## gas-phase reaction IrH(PF3)4 → IrH(PF3)3 + PF3
a collision-limit estimate on CCSD(T)//PBE0-D3(BJ) with Lindemann falloff results
remark: not checked against measurements
upper-limit log10 k (k in s⁻¹) at 300 °C with 100 Pa of N2 as bath gas: 5.6

## gas-phase reaction SiH2(CH3)2 → SiH(CH3)2 + H
a collision-limit estimate on r²SCAN-D4//PBE0-D3(BJ) with Lindemann falloff results
remark: not checked against measurements
upper-limit log10 k (k in s⁻¹) at 300 °C with 100 Pa of N2 as bath gas: -16.8

## gas-phase reaction Al(N(CH3)2)2(acac) → Al(N(CH3)2)(acac) + N(CH3)2, acac: acetylacetonate
a collision-limit estimate on CCSD(T)//PBE0-D3(BJ) with Lindemann falloff results
remark: not checked against measurements
upper-limit log10 k (k in s⁻¹) at 300 °C with 100 Pa of N2 as bath gas: -13.2

## the gas-phase reaction SiI3N(CH3)2 → SiI2N(CH3)2 + I
a collision-limit estimate on ωB97M(2)//PBE0-D3(BJ) with Lindemann falloff results
remark: not checked against measurements
upper-limit log10 k (k in s⁻¹) at 300 °C with 100 Pa of N2 as bath gas: -9.1

## the gas-phase reaction SiH3Br → SiH2Br + H
a collision-limit estimate on CCSD(T)//PBE0-D3(BJ) with Lindemann falloff results
remark: not checked against measurements
upper-limit log10 k (k in s⁻¹) at 300 °C with 100 Pa of N2 as bath gas: -20.5

## the gas-phase reaction Sc(Me-amd)Cp2 → Sc(Me-amd)Cp + Cp, Me-amd: N,N'-dimethylacetamidinate
a collision-limit estimate on r²SCAN-D4//PBE0-D3(BJ) with Lindemann falloff results
remark: not checked against measurements
upper-limit log10 k (k in s⁻¹) at 300 °C with 100 Pa of N2 as bath gas: -14.8

## gas-phase reaction CH2CHNCH2 → CH2CNCH2 + H
a collision-limit estimate on CCSD(T)//PBE0-D3(BJ) with Lindemann falloff results
remark: not checked against measurements
upper-limit log10 k (k in s⁻¹) at 300 °C with 100 Pa of N2 as bath gas: -20.3

## gas-phase reaction ZrCpCl3 → ZrCl3 + Cp
a collision-limit estimate on ωB97M(2)//PBE0-D3(BJ) with Lindemann falloff results
remark: not checked against measurements
upper-limit log10 k (k in s⁻¹) at 300 °C with 100 Pa of N2 as bath gas: -19.5

## the gas-phase reaction AlF3 → AlF2 + F
a collision-limit estimate on CCSD(T)//PBE0-D3(BJ) with Lindemann falloff results
remark: not checked against measurements
upper-limit log10 k (k in s⁻¹) at 300 °C with 100 Pa of N2 as bath gas: -44.7

## the gas-phase reaction IrF4 → IrF3 + F
a collision-limit estimate on ωB97M-V//PBE0-D3(BJ) with Lindemann falloff results
remark: not checked against measurements
upper-limit log10 k (k in s⁻¹) at 300 °C with 100 Pa of N2 as bath gas: -17.9

## gas-phase reaction Al(iPr-amd)Cl2 → Al(CH3)Cl2 + CH3CH(CH3)NC(CH3)NCHCH3, iPr-amd: N,N'-diisopropylacetamidinate
transition-state theory on PBE0-D3(BJ) with Lindemann falloff results
remark: the same calculation in ωB97M-V missed its lab check on main-group rates; the saddle lies below the separated products; a bond opens before this saddle, over an unknown barrier
upper-limit log10 k (k in s⁻¹) at 300 °C with 100 Pa of N2 as bath gas: -10.3

## gas-phase reaction Al(EtCp)I2 → Al(EtCp)I + I
a collision-limit estimate on CCSD(T)//PBE0-D3(BJ) with Lindemann falloff results
remark: not checked against measurements
upper-limit log10 k (k in s⁻¹) at 300 °C with 100 Pa of N2 as bath gas: -11.7

## gas-phase reaction WCl6 → WCl5 + Cl
a collision-limit estimate on r²SCAN-D4//PBE0-D3(BJ) with Lindemann falloff results
remark: not checked against measurements; spin-orbit coupling is treated only roughly
upper-limit log10 k (k in s⁻¹) at 300 °C with 100 Pa of N2 as bath gas: -4.0

## gas-phase reaction WOBr3 → WBr3 + O
a collision-limit estimate on CCSD(T)//PBE0-D3(BJ) with Lindemann falloff results
remark: not checked against measurements
upper-limit log10 k (k in s⁻¹) at 300 °C with 100 Pa of N2 as bath gas: -45.2

## gas-phase reaction Al(CH3CH(CH3)O)(CH3)2 → Al(CH3CHO)(CH3)2 + CH3
a collision-limit estimate on r²SCAN-D4//PBE0-D3(BJ) with Lindemann falloff results
remark: not checked against measurements
upper-limit log10 k (k in s⁻¹) at 300 °C with 100 Pa of N2 as bath gas: -9.3

## gas-phase reaction AlH(CH3)I → AlHI + CH3
a collision-limit estimate on PBE0-D3(BJ) with Lindemann falloff results
remark: not checked against measurements
upper-limit log10 k (k in s⁻¹) at 300 °C with 100 Pa of N2 as bath gas: -12.9

## gas-phase reaction Al(CH3CH(CH3)O)Cl2 → AlCl2 + CH3CH(CH3)O
a collision-limit estimate on ωB97M(2)//PBE0-D3(BJ) with Lindemann falloff results
remark: not checked against measurements
upper-limit log10 k (k in s⁻¹) at 300 °C with 100 Pa of N2 as bath gas: -23.9

## gas-phase reaction Si(CH3)3(OC(CH3)(CHC(CH3)(O))) → Si(CH3)3(OC(CH3)(CHCO)) + CH3
a collision-limit estimate on ωB97M-V//PBE0-D3(BJ) with Lindemann falloff results
remark: not checked against measurements
upper-limit log10 k (k in s⁻¹) at 300 °C with 100 Pa of N2 as bath gas: -13.2

## the gas-phase reaction SiH3Cl → SiH2Cl + H
a collision-limit estimate on ωB97M-V//PBE0-D3(BJ) with Lindemann falloff results
remark: not checked against measurements
upper-limit log10 k (k in s⁻¹) at 300 °C with 100 Pa of N2 as bath gas: -20.9

## gas-phase reaction Si(CH3)3(N(C(CH3)(NCH3))(CH3)) → Si(CH3)3(NC(CH3)(NCH3)) + CH3
a collision-limit estimate on ωB97M-V//PBE0-D3(BJ) with Lindemann falloff results
remark: not checked against measurements; a species has a lower, rearranged form
upper-limit log10 k (k in s⁻¹) at 300 °C with 100 Pa of N2 as bath gas: -11.1

## the gas-phase reaction Al(EtCp)I2 → AlHI2 + cyclo[C(CHCH3)CHCHCHCH]
transition-state theory on ωB97M-V//PBE0-D3(BJ) with Lindemann falloff results
remark: this method missed its lab check on main-group rates; the saddle lies below the separated products; a bond opens before this saddle, over an unknown barrier
upper-limit log10 k (k in s⁻¹) at 300 °C with 100 Pa of N2 as bath gas: -5.0

## gas-phase reaction CH3C(CH2)NH2 → CH2C(CH2)NH2 + H
a collision-limit estimate on r²SCAN-D4//PBE0-D3(BJ) with Lindemann falloff results
remark: not checked against measurements
upper-limit log10 k (k in s⁻¹) at 300 °C with 100 Pa of N2 as bath gas: -15.6

## gas-phase reaction CoH(PF3)4 → Co(PF3)4 + H
a collision-limit estimate on ωB97M-V//PBE0-D3(BJ) with Lindemann falloff results
remark: not checked against measurements
upper-limit log10 k (k in s⁻¹) at 300 °C with 100 Pa of N2 as bath gas: -8.4

## gas-phase reaction Al(CH3CH(CH2)CH3)2F → Al(CH3CH(CH2)CH3)2 + F
a collision-limit estimate on PBE0-D3(BJ) with Lindemann falloff results
remark: not checked against measurements
upper-limit log10 k (k in s⁻¹) at 300 °C with 100 Pa of N2 as bath gas: -41.0

## gas-phase reaction SiBrI3 → SiI3 + Br
a collision-limit estimate on PBE0-D3(BJ) with Lindemann falloff results
remark: not checked against measurements
upper-limit log10 k (k in s⁻¹) at 300 °C with 100 Pa of N2 as bath gas: -14.4

## gas-phase reaction TiI4 → TiI3 + I
a collision-limit estimate on ωB97M-V//PBE0-D3(BJ) with Lindemann falloff results
remark: not checked against measurements; unsure, as CCSD(T) disagrees
upper-limit log10 k (k in s⁻¹) at 300 °C with 100 Pa of N2 as bath gas: -2.7

## gas-phase reaction Ti(N(CH3)2)4 → Ti(N(CH3)2)3 + N(CH3)2
a collision-limit estimate on CCSD(T)//PBE0-D3(BJ) with Lindemann falloff results
remark: not checked against measurements
upper-limit log10 k (k in s⁻¹) at 300 °C with 100 Pa of N2 as bath gas: -12.2

## the gas-phase reaction HCHO → HCO + H
a collision-limit estimate on PBE0-D3(BJ) with Lindemann falloff results
remark: not checked against measurements
upper-limit log10 k (k in s⁻¹) at 300 °C with 100 Pa of N2 as bath gas: -21.3

## gas-phase reaction CH3CHCH2 → CH2CH + CH3
a collision-limit estimate on PBE0-D3(BJ) with Lindemann falloff results
remark: not checked against measurements
upper-limit log10 k (k in s⁻¹) at 300 °C with 100 Pa of N2 as bath gas: -19.4

## gas-phase reaction CH3CHCO → CH2CHCO + H
a collision-limit estimate on ωB97M(2)//PBE0-D3(BJ) with Lindemann falloff results
remark: not checked against measurements
upper-limit log10 k (k in s⁻¹) at 300 °C with 100 Pa of N2 as bath gas: -17.7

## gas-phase reaction MoOCl3 → MoCl3 + O
a collision-limit estimate on ωB97M-V//PBE0-D3(BJ) with Lindemann falloff results
remark: not checked against measurements
upper-limit log10 k (k in s⁻¹) at 300 °C with 100 Pa of N2 as bath gas: -34.8

## the gas-phase reaction Ru(dmpd)2 → Ru(CH3C(CH2)CHC(CH2)CH2) + Hdmpd, Hdmpd: 2,4-dimethyl-1,3-pentadiene, dmpd: 2,4-dimethylpentadienyl
transition-state theory on ωB97M-V//PBE0-D3(BJ) with Lindemann falloff results
remark: this method missed its lab check on main-group rates; the saddle lies below the separated products
upper-limit log10 k (k in s⁻¹) at 300 °C with 100 Pa of N2 as bath gas: -14.0